DFT results

- In_2 adsorbed on TMS-functionalized α-cristobalite SiO2(101) (2.4 O-TMS and 2.4 OH groups per nm²), lowest-energy structure found, unreacted with the surface: rev-vdW-DF2 (remark: the same calculation in r2SCAN+rVV10 missed its lab check; an atom lies within the surface; may include a change of the surface itself; includes the cost of raising sunken adatoms to the surface; the flat form isn't level) energy gain per atom on clustering of isolated adatoms (positive if clustering is favorable) 0.33 eV, reaction energy for cluster(N) → cluster(N−1) + isolated adatom, all adsorbed 0.67 eV
- cluster of 2 Nb atoms on the bare ZrN(100) surface, lowest-energy structure found, unreacted with the surface: r2SCAN+rVV10 (remark: this method missed its lab check) energy gain per atom on clustering of isolated adatoms (positive if clustering is favorable) 0.95 eV, reaction energy for cluster(N) → cluster(N−1) + isolated adatom, all adsorbed 1.90 eV, formation energy per atom with respect to bulk metal 1.94 eV, E_b/n relative to isolated gas-phase atoms (positive = bound) 4.82 eV
- cluster of 2 Al atoms on a 4H-SiC(0001) surface whose top-layer Si atoms are each terminated by a single H, lowest-energy structure found, unreacted with the surface: GGA-PBEsol (remark: the same calculation in r2SCAN+rVV10 missed its lab check) energy gain per atom on clustering of isolated adatoms (positive if clustering is favorable) 0.55 eV, reaction energy for cluster(N) → cluster(N−1) + isolated adatom, all adsorbed 1.10 eV
- Bi_3 cluster on β-Si3N4(10-10) with 4.5 NH2 and 4.5 NH groups per nm², lowest-energy structure found, unreacted with the surface: rev-vdW-DF2 (remark: the same calculation in r2SCAN+rVV10 missed its lab check) energy gain per atom on clustering of isolated adatoms (positive if clustering is favorable) 1.76 eV, E_b/n relative to isolated gas-phase atoms (positive = bound) 2.10 eV
- a 4-atom Nb cluster on bare monoclinic HfO2(-111), lowest form found, unreacted with the surface: GGA-PBEsol (remark: the same calculation in r2SCAN+rVV10 missed its lab check; rests on an intact structure that is metastable against reacting with the surface) energy gain per atom on clustering of isolated adatoms (positive if clustering is favorable) 2.45 eV, reaction energy for cluster(N) → cluster(N−1) + isolated adatom, all adsorbed 3.01 eV
- cluster of 2 Rh atoms on the bare RuAl(110) surface, lowest-energy structure found, unreacted with the surface: r2SCAN+rVV10 (remark: this method missed its lab check; the program warned about an electronic state; the slab's magnetism may be an artefact) energy gain per atom on clustering of isolated adatoms (positive if clustering is favorable) 0.09 eV, reaction energy for cluster(N) → cluster(N−1) + isolated adatom, all adsorbed 0.17 eV
- Zn_4 supported on non-terminated Ge(100) with a p(2×2) buckled-dimer structure, lowest-energy structure found, unreacted with the surface: r2SCAN+rVV10 (remark: this method missed its lab check; may include a change of the surface itself) energy gain per atom on clustering of isolated adatoms (positive if clustering is favorable) 0.19 eV, reaction energy for cluster(N) → cluster(N−1) + isolated adatom, all adsorbed 0.08 eV, formation energy per atom with respect to bulk metal 0.25 eV, E_b/n relative to isolated gas-phase atoms (positive = bound) 1.44 eV, fragmentation energy, N → 2 + 2 atoms, both fragments adsorbed 0.25 eV
- Mg5 cluster adsorbed on monolayer MoTe2, lowest-energy structure found, unreacted with the surface: r2SCAN+rVV10 (remark: this method missed its lab check) energy gain per atom on clustering of isolated adatoms (positive if clustering is favorable) 0.47 eV, reaction energy for cluster(N) → cluster(N−1) + isolated adatom, all adsorbed 0.75 eV, formation energy per atom with respect to bulk metal 1.00 eV, E_b/n relative to isolated gas-phase atoms (positive = bound) 0.82 eV, fragmentation energy, N → 3 + 2 atoms, both fragments adsorbed 0.85 eV
- cluster of 3 Ir atoms on the bare InP(110) surface, most stable isomer identified, with any surface reaction: GGA-PBEsol (remark: the same calculation in r2SCAN+rVV10 missed its lab check; an atom lies within the surface; it reacts with the surface, and a lower structure may well be missing) energy gain per atom on clustering of isolated adatoms (positive if clustering is favorable) 0.61 eV, formation energy per atom with respect to bulk metal 0.47 eV
- Ti_6 on clean tetragonal W2N(001) (β-Mo2N structure), lowest-energy structure found, unreacted with the surface: RPBE (remark: the same calculation in r2SCAN+rVV10 missed its lab check; the intact adatom is only metastable; a larger cell may hold a lower, longer shape; rests on an intact structure that is metastable against reacting with the surface; the surface is metastable, as it has a lower form) energy gain per atom on clustering of isolated adatoms (positive if clustering is favorable) 0.48 eV, reaction energy for cluster(N) → cluster(N−1) + isolated adatom, all adsorbed 0.69 eV
- cluster of 4 Pt atoms on the bare NiAl(110) surface, lowest-energy structure found, unreacted with the surface: r2SCAN+rVV10 (remark: this method missed its lab check; a larger cell may hold a lower, longer shape) energy gain per atom on clustering of isolated adatoms (positive if clustering is favorable) 0.18 eV, reaction energy for cluster(N) → cluster(N−1) + isolated adatom, all adsorbed 0.21 eV, formation energy per atom with respect to bulk metal 0.24 eV, E_b/n relative to isolated gas-phase atoms (positive = bound) 5.87 eV, fragmentation energy, N → 2 + 2 atoms, both fragments adsorbed 0.37 eV
- Ir_2 on Cl-terminated Si(100)-(2×1), one Cl per dimer atom, most stable isomer identified, with any surface reaction: rev-vdW-DF2 (remark: the same calculation in r2SCAN+rVV10 missed its lab check; an atom lies within the surface; the lowest form lies wholly beneath the top layer; it reacts with the surface, and a lower structure may well be missing) energy gain per atom on clustering of isolated adatoms (positive if clustering is favorable) 0.75 eV, formation energy per atom with respect to bulk metal 0.92 eV
- 2-atom Mg nucleus on an Al(111) substrate, lowest-energy structure found, unreacted with the surface: GGA-PBEsol (remark: the same calculation in r2SCAN+rVV10 missed its lab check) energy gain per atom on clustering of isolated adatoms (positive if clustering is favorable) 0.14 eV, reaction energy for cluster(N) → cluster(N−1) + isolated adatom, all adsorbed 0.28 eV, formation energy per atom with respect to bulk metal 0.38 eV, E_b/n relative to isolated gas-phase atoms (positive = bound) 1.34 eV
- cluster of 2 Ta atoms on the bare GaN(10-10) surface, lowest-energy structure found, unreacted with the surface: GGA-PBEsol (remark: the same calculation in r2SCAN+rVV10 missed its lab check; the intact adatom is only metastable; rests on an intact structure that is metastable against reacting with the surface) energy gain per atom on clustering of isolated adatoms (positive if clustering is favorable) -0.22 eV, reaction energy for cluster(N) → cluster(N−1) + isolated adatom, all adsorbed -0.44 eV
- Nb6 adsorbed on single-layer 1T-PtSe2, lowest-energy structure found, unreacted with the surface: rev-vdW-DF2 (remark: the same calculation in r2SCAN+rVV10 missed its lab check; an atom lies within the surface; includes the cost of undoing the adatoms' reaction with the surface; a much lower form may have been missed; a larger cell may hold a lower, longer shape; includes a reaction with the surface; rests on an intact structure that is metastable against reacting with the surface; the flat form isn't level) energy gain per atom on clustering of isolated adatoms (positive if clustering is favorable) -1.19 eV
- Zn_5 on W(110)-(2×1)-O (0.5 ML, threefold hollow sites), lowest-energy structure found, unreacted with the surface: GGA-PBEsol (remark: the same calculation in r2SCAN+rVV10 missed its lab check; a larger cell may hold a lower, longer shape; the flat form isn't level) energy gain per atom on clustering of isolated adatoms (positive if clustering is favorable) 0.18 eV, reaction energy for cluster(N) → cluster(N−1) + isolated adatom, all adsorbed 0.40 eV, formation energy per atom with respect to bulk metal 0.32 eV, E_b/n relative to isolated gas-phase atoms (positive = bound) 1.26 eV, fragmentation energy, N → 3 + 2 atoms, both fragments adsorbed -0.10 eV
- cluster of 2 Ru atoms on the bare GaAs(110) surface, most stable isomer identified, with any surface reaction: rev-vdW-DF2 (remark: the same calculation in r2SCAN+rVV10 missed its lab check; an atom lies within the surface; it reacts with the surface, and a lower structure may well be missing) energy gain per atom on clustering of isolated adatoms (positive if clustering is favorable) 0.69 eV, formation energy per atom with respect to bulk metal 1.35 eV
- a 5-atom Re cluster on bare TaC(100), lowest form found, unreacted with the surface: GGA-PBEsol (remark: the same calculation in r2SCAN+rVV10 missed its lab check) energy gain per atom on clustering of isolated adatoms (positive if clustering is favorable) 2.05 eV, reaction energy for cluster(N) → cluster(N−1) + isolated adatom, all adsorbed 2.16 eV, formation energy per atom with respect to bulk metal 1.67 eV, E_b/n relative to isolated gas-phase atoms (positive = bound) 7.12 eV, fragmentation energy, N → 3 + 2 atoms, both fragments adsorbed 3.68 eV
- In_3 on Mo(110)-(2×1)-O (0.5 ML, threefold hollow sites), lowest-energy structure found, unreacted with the surface: r2SCAN+rVV10 (remark: this method missed its lab check) energy gain per atom on clustering of isolated adatoms (positive if clustering is favorable) 0.11 eV, reaction energy for cluster(N) → cluster(N−1) + isolated adatom, all adsorbed 0.17 eV, E_b/n relative to isolated gas-phase atoms (positive = bound) 2.85 eV
- 5-atom Bi nucleus on an Ir(111) substrate, lowest-energy structure found, unreacted with the surface: GGA-PBEsol (remark: the same calculation in r2SCAN+rVV10 missed its lab check; a larger cell may hold a lower, longer shape) energy gain per atom on clustering of isolated adatoms (positive if clustering is favorable) -0.17 eV, reaction energy for cluster(N) → cluster(N−1) + isolated adatom, all adsorbed -0.29 eV, E_b/n relative to isolated gas-phase atoms (positive = bound) 4.44 eV, fragmentation energy, N → 3 + 2 atoms, both fragments adsorbed -0.49 eV
- a 5-atom Re cluster on hydroxylated α-Al2O3(0001), with 15.3 bridging OH per nm², lowest form found, unreacted with the surface: r2SCAN+rVV10 (remark: this method missed its lab check; rests on an intact structure that is metastable against reacting with the surface) energy gain per atom on clustering of isolated adatoms (positive if clustering is favorable) 3.32 eV, reaction energy for cluster(N) → cluster(N−1) + isolated adatom, all adsorbed 4.89 eV, formation energy per atom with respect to bulk metal 3.86 eV, E_b/n relative to isolated gas-phase atoms (positive = bound) 4.10 eV, fragmentation energy, N → 3 + 2 atoms, both fragments adsorbed 6.11 eV
- a 3-atom Re cluster on bare rutile TiO2(110), lowest form found, unreacted with the surface: GGA-PBEsol (remark: the same calculation in r2SCAN+rVV10 missed its lab check; rests on an intact structure that is metastable against reacting with the surface; depends on the slab's thickness) energy gain per atom on clustering of isolated adatoms (positive if clustering is favorable) 1.92 eV, reaction energy for cluster(N) → cluster(N−1) + isolated adatom, all adsorbed 2.67 eV
- a 2-atom Co cluster on bare AlN(10-10), lowest form found, unreacted with the surface: GGA-PBEsol (remark: the same calculation in r2SCAN+rVV10 missed its lab check) energy gain per atom on clustering of isolated adatoms (positive if clustering is favorable) 0.32 eV, reaction energy for cluster(N) → cluster(N−1) + isolated adatom, all adsorbed 0.65 eV, formation energy per atom with respect to bulk metal 2.18 eV, E_b/n relative to isolated gas-phase atoms (positive = bound) 3.64 eV
- cluster of 2 Zn atoms on the bare TiC(100) surface, lowest-energy structure found, unreacted with the surface: RPBE (remark: the same calculation in r2SCAN+rVV10 missed its lab check) energy gain per atom on clustering of isolated adatoms (positive if clustering is favorable) 0.07 eV, reaction energy for cluster(N) → cluster(N−1) + isolated adatom, all adsorbed 0.15 eV, formation energy per atom with respect to bulk metal 0.62 eV, E_b/n relative to isolated gas-phase atoms (positive = bound) 0.12 eV
- a 3-atom Zn cluster on monolayer h-BN, lowest form found, unreacted with the surface: GGA-PBEsol (remark: the same calculation in r2SCAN+rVV10 missed its lab check) energy gain per atom on clustering of isolated adatoms (positive if clustering is favorable) 0.19 eV, reaction energy for cluster(N) → cluster(N−1) + isolated adatom, all adsorbed 0.46 eV, formation energy per atom with respect to bulk metal 1.34 eV, E_b/n relative to isolated gas-phase atoms (positive = bound) 0.25 eV
- a 6-atom W cluster on monolayer WS2, lowest form found, unreacted with the surface: HSE06+D3(BJ)//r2SCAN+rVV10 (remark: the same calculation in r2SCAN+rVV10 missed its lab check; the intact adatom is only metastable) energy gain per atom on clustering of isolated adatoms (positive if clustering is favorable) 3.37 eV
- Mn3 cluster on defective freestanding 1L-MoS2, with 1 of every 16 top-face S atoms missing, lowest-energy structure found, unreacted with the surface: rev-vdW-DF2 (remark: the same calculation in r2SCAN+rVV10 missed its lab check; each separated part has a vacancy of its own; rests on an intact structure that is metastable against reacting with the surface; the flat form isn't level) energy gain per atom on clustering of isolated adatoms (positive if clustering is favorable) -0.88 eV, reaction energy for cluster(N) → cluster(N−1) + isolated adatom, all adsorbed -0.88 eV
- Mn_3/(2×2)-O/Ru(0001) (θ_O = 0.25 ML, O at hcp sites), lowest-energy structure found, unreacted with the surface: r2SCAN+rVV10 (remark: this method missed its lab check; rests on an intact structure that is metastable against reacting with the surface; the slab's magnetism may be an artefact) energy gain per atom on clustering of isolated adatoms (positive if clustering is favorable) 0.23 eV, reaction energy for cluster(N) → cluster(N−1) + isolated adatom, all adsorbed 0.34 eV, E_b/n relative to isolated gas-phase atoms (positive = bound) 3.46 eV
- a 2-atom Nb cluster on Pt(111), lowest form found, unreacted with the surface: RPBE (remark: the same calculation in r2SCAN+rVV10 missed its lab check) energy gain per atom on clustering of isolated adatoms (positive if clustering is favorable) -0.45 eV, reaction energy for cluster(N) → cluster(N−1) + isolated adatom, all adsorbed -0.91 eV, formation energy per atom with respect to bulk metal 0.31 eV, E_b/n relative to isolated gas-phase atoms (positive = bound) 6.07 eV
- Al 5-atom cluster supported on TiN(111) with a complete F layer occupying the next layer of N sites, lowest-energy structure found, unreacted with the surface: GGA-PBEsol (remark: the same calculation in r2SCAN+rVV10 missed its lab check; the intact adatom is only metastable; a larger cell may hold a lower, longer shape; rests on an intact structure that is metastable against reacting with the surface; an idealized termination) energy gain per atom on clustering of isolated adatoms (positive if clustering is favorable) 0.79 eV, reaction energy for cluster(N) → cluster(N−1) + isolated adatom, all adsorbed 1.69 eV
- a 5-atom Co cluster on bare wurtzite ZnO(10-10), lowest form found, unreacted with the surface: rev-vdW-DF2 (remark: the same calculation in r2SCAN+rVV10 missed its lab check; rests on an intact structure that is metastable against reacting with the surface) energy gain per atom on clustering of isolated adatoms (positive if clustering is favorable) 0.92 eV, reaction energy for cluster(N) → cluster(N−1) + isolated adatom, all adsorbed 1.44 eV, formation energy per atom with respect to bulk metal 1.67 eV, E_b/n relative to isolated gas-phase atoms (positive = bound) 3.50 eV, fragmentation energy, N → 3 + 2 atoms, both fragments adsorbed 1.32 eV
- 6-atom In nucleus on a Rh(111) substrate, lowest-energy structure found, unreacted with the surface: GGA-PBEsol (remark: the same calculation in r2SCAN+rVV10 missed its lab check; a larger cell may hold a lower, longer shape) energy gain per atom on clustering of isolated adatoms (positive if clustering is favorable) 0.10 eV, reaction energy for cluster(N) → cluster(N−1) + isolated adatom, all adsorbed 0.15 eV, E_b/n relative to isolated gas-phase atoms (positive = bound) 3.81 eV, fragmentation energy, N → 4 + 2 atoms, both fragments adsorbed 0.22 eV, fragmentation energy, N → 3 + 3 atoms, both fragments adsorbed 0.22 eV